As1 Sb2 Se2 (No. 12) by r2SCAN and r2SCAN+rVV10 -> static dielectric constant 52
As1 P1 Ru1 (No. 31) by r²SCAN -> static dielectric constant 30
fergusonite NdNbO₄ by r²SCAN -> static dielectric constant 21; vs experimental value: static permittivity 19.6 (ceramic, at microwave frequency)
Cd2 Ge1 P4 Si1 (No. 82) by r²SCAN -> static dielectric constant 13
half-Heusler ThNiSn by r²SCAN -> static dielectric constant 30
NaCo(SO₄)F·2H₂O (No. 11) by r2SCAN+U and HSE06 -> static dielectric constant 7
Ba9 Ge4 O1 (No. 87) by r²SCAN -> static dielectric constant 41
F6 Sr1 Zn2 (No. 162) by r²SCAN -> static dielectric constant 7
C2 Mg1 O6 V1 (No. 148) by r2SCAN+U and HSE06 -> static dielectric constant 6
Ba3 Mn1 Nb2 O9 (No. 164) by r2SCAN+U and HSE06 -> static dielectric constant 58; vs experimental value: static permittivity 39 (perovskite, ceramic, 9.3 GHz)
B2 Ba1 O6 Sn1 (No. 148) by r²SCAN -> static dielectric constant 10; vs experimental value: static permittivity 8.5 (ceramic, commercial LTCC product)
Sr2Mn2O4Se (Pnma) by r2SCAN and HSE06 -> static dielectric constant 12